r²SCAN run on intermetallic Ca₄LaPd₃ (space group No. 140) finished: density ρ = 4.81 g/cm³, E_compound − E_competing phases = 42 meV atom⁻¹, cohesive energy (E_coh) = 3.65 eV/atom, electronic density of states at the Fermi level N(EF) = 0.69 per eV per atom
r²SCAN run on LiAlSnSiN₄ (space group No. 82) finished: density ρ = 4.40 g/cm³, E_compound − E_competing phases = 23 meV atom⁻¹, cohesive energy (E_coh) = 4.98 eV/atom
r²SCAN run on Ni₆Au₁₁Ge₇ (nickel gold germanide) (space group No. 4) finished: density ρ = 13.26 g/cm³, E_compound − E_competing phases = 67 meV atom⁻¹, cohesive energy (E_coh) = 3.93 eV/atom, electronic density of states at the Fermi level N(EF) = 0.30 per eV per atom
r2SCAN+rVV10 run on InSbS (space group P3m1) finished: density ρ = 5.02 g/cm³, cohesive energy (E_coh) = 3.26 eV/atom
r²SCAN run on CdS₂ (cadmium sulfide) (space group No. 113) finished: density ρ = 4.36 g/cm³, E_compound − E_competing phases = 138 meV atom⁻¹, cohesive energy (E_coh) = 2.73 eV/atom
r²SCAN run on LuBi2Cu3O3Se3 (space group Pmmn) finished: density ρ = 8.82 g/cm³, E_compound − E_competing phases = 59 meV atom⁻¹, cohesive energy (E_coh) = 4.24 eV/atom
r2SCAN+rVV10 run on (NH₄)₃RbSn₄Cl₁₂ (space group No. 1) finished: density ρ = 2.71 g/cm³, E_compound − E_competing phases = 17 meV atom⁻¹, cohesive energy (E_coh) = 3.27 eV/atom
r²SCAN run on Ni₄Ga₂Ge₅ (nickel gallium germanide) (space group No. 166) finished: density ρ = 7.64 g/cm³, E_compound − E_competing phases = 58 meV atom⁻¹, cohesive energy (E_coh) = 4.16 eV/atom, electronic density of states at the Fermi level N(EF) = 0.34 per eV per atom
r²SCAN run on Lu6ThPdGe2Si10 (space group Pm) finished: density ρ = 7.95 g/cm³, E_compound − E_competing phases = 51 meV atom⁻¹, cohesive energy (E_coh) = 5.17 eV/atom, electronic density of states at the Fermi level N(EF) = 0.47 per eV per atom
r²SCAN run on Na2HfMoO6 (space group P21/c) finished: density ρ = 5.88 g/cm³, E_compound − E_competing phases = 88 meV atom⁻¹, cohesive energy (E_coh) = 5.75 eV/atom
r²SCAN run on Rb₄Ba₄TiNb₂WO₁₅(O₂) (space group No. 1) finished: density ρ = 4.92 g/cm³, E_compound − E_competing phases = 24 meV atom⁻¹, cohesive energy (E_coh) = 5.67 eV/atom
r2SCANh run on Lu₁₅MgTi₇VO₄₀ (space group No. 1) finished: density ρ = 6.90 g/cm³